First-principles data

D0c Pt₃Al, Ru incorporated on the Al sublattice (Ru_{Al}), 1 out of 8 | DFT (PBEsol) | substitution energy 3.81 eV
ZrAgCu [P-6m2], Hf substituting for Zr, 1 in 12 | r2SCAN+SOC (remark: doubtful: it includes the strain energy of another functional's geometry) | substitution energy 0.22 eV
SrPd₂Bi [R-3m, No. 166], Mg incorporated on the Bi sublattice (Mg_{Bi}), 1 out of 8 | WC (remark: doubtful: it includes the strain energy of another functional's geometry) | substitution energy -0.03 eV
fluorite-type PtSn₂ [Fm-3m, No. 225], Ru incorporated on the Sn sublattice (Ru_{Sn}), 1 out of 16 | r2SCAN+rVV10+SOC (remark: doubtful) | substitution energy 1.77 eV
FeSi-type RuSi [P213], Cd substituting for Si, 1 in 16 | r2SCAN meta-GGA | substitution energy 3.16 eV
In₆NPSb₄ [Pmm2, No. 25], Ge incorporated on the Sb sublattice (Ge_{Sb}) (site 1 of 2), 1 out of 8 | HSE06 hybrid DFT | substitution energy 0.93 eV
ordered In₀.₅Al₀.₅P [Pm, No. 6], Si incorporated on the P sublattice (Si_{P}) (site 1 of 6), 1 out of 12 | PET-OMAD-S (machine-learned potential) | substitution energy 1.79 eV
IrRhNiAl3 [P3m1], Zn substituting for Al (next to 3 Ir, 2 Ni and 3 Rh), 1 in 18 | r2SCAN meta-GGA (remark: doubtful) | substitution energy 1.04 eV
CaSn2Br6 [C2/m], Ag substituting for Sn, 1 in 6 | HSE06 hybrid DFT (remark: doubtful: it includes the strain energy of another functional's geometry) | substitution energy 1.78 eV
K₂NaInAs₂ [C2/c, No. 15], Ge incorporated on the As sublattice (Ge_{As}), 1 out of 8 | AM05 (remark: doubtful: it includes the strain energy of another functional's geometry) | substitution energy 1.56 eV
Ga₂Al₅P₄As₃ [R3m, No. 160], Si incorporated on the P sublattice (Si_{P}) (site 3 of 4), 1 out of 16 | HSE06 hybrid DFT (remark: doubtful: it includes the strain energy of another functional's geometry) | substitution energy 2.87 eV
half-Heusler ZrNiBi, Fe incorporated on the Ni sublattice (Fe_{Ni}), 1 out of 8 | DFT (PBEsol) | substitution energy -0.33 eV
MnNi₆Sb [P-6m2, No. 187], Ag incorporated on the Ni sublattice (Ag_{Ni}) (site 2 of 2), 1 out of 18 | DFT (PBEsol) (remark: not the ground state) | substitution energy 1.08 eV
Ba2TaRuO6 [Cmmm], Cl substituting for O (next to 2 Ru), 1 in 18 | SevenNet-0 (machine-learned potential) | substitution energy 1.64 eV
Cd2Zn4STe5 [P1], Al substituting for Zn (site 2 of 4), 1 in 8 | r2SCAN meta-GGA (remark: doubtful: it includes the strain energy of another functional's geometry) | substitution energy 1.27 eV
Ti₂PdZn [F-43m, No. 216], Ga incorporated on the Zn sublattice (Ga_{Zn}), 1 out of 8 | HSE06 hybrid DFT | substitution energy -0.99 eV
LN-type ZnTiO₃, Na incorporated on the Zn sublattice (Na_{Zn}), 1 out of 8 | r2SCAN+D3(BJ)-ATM | substitution energy 1.38 eV
Cd₅ZnS₂Te₄ [P1, No. 1], I incorporated on the Te sublattice (I_{Te}) (site 3 of 4), 1 out of 8 | SCAN+rVV10 (remark: doubtful: it includes the strain energy of another functional's geometry) | substitution energy 0.66 eV
TaAs [I41md], V substituting for Ta, 1 in 18 | r2SCAN meta-GGA | substitution energy 0.39 eV
Zr₄NiC₃ [P6₃/mmc, No. 194], Cl incorporated on the C sublattice (Cl_{C}) (site 1 of 2), 1 out of 18 | r2SCAN+rVV10 | substitution energy 0.07 eV
BaLaCuS₃ [Pnma, No. 62], Cd incorporated on the Cu sublattice (Cd_{Cu}), 1 out of 8 | optPBE-vdW (remark: doubtful: it includes the strain energy of another functional's geometry) | substitution energy 1.21 eV
CsLaTe₂ [R3m, No. 160], S incorporated on the Te sublattice (S_{Te}) (site 1 of 2), 1 out of 14 | BLYP (remark: doubtful: it includes the strain energy of another functional's geometry) | substitution energy -0.61 eV
NaTlS₃ [Cm, No. 8], As incorporated on the S sublattice (As_{S}) (next to 2 S), 1 out of 18 | DFT (PBEsol) | substitution energy 0.27 eV
Rh₂O₃ [Pbcn, No. 60], P incorporated on the O sublattice (P_{O}) (site 1 of 2), 1 out of 24 | HSE06 hybrid DFT | substitution energy 3.08 eV